Calculated properties

Within r2SCAN meta-GGA, La12CrMo11N36 (P1) is found to have a net magnetization of 0.00 μB per atom.
Within r2SCAN meta-GGA, RbMnZnAs2 (Pnma) is found to have a net magnetization of 0.00 μB per atom.
ScRh2In (Fm-3m) was studied in r2SCAN meta-GGA, where its net magnetization equals 0.00 μB per atom.
Mg3Cu2 (P42/mnm) was studied in r2SCAN meta-GGA, where its net magnetization equals 0.00 μB per atom.
Within r2SCAN+rVV10, MgTeO3 (P6322) is found to have a net magnetization of 0.00 μB per atom.
Within r2SCAN meta-GGA, Si2O (R-3m) is found to have a net magnetization of 0.00 μB per atom.
Mo3(P2O7)2 (P1) was studied in r2SCAN+U, where its net magnetization equals 0.00 μB per atom.
Within r2SCAN meta-GGA, NaMg4Ta9Zn2B24 (P6/mmm) is found to have a net magnetization of 0.00 μB per atom.